DFT results

Compound & Symmetry & Method & Mean clamped-ion dielectric constant & Zero-frequency electronic refractive index (directional average) & n$_e$ − n$_o$ \\
\hline
Li4Cl3Br & Pm-3m & PBEsol & 3.186 & 1.785 & 0.000 \\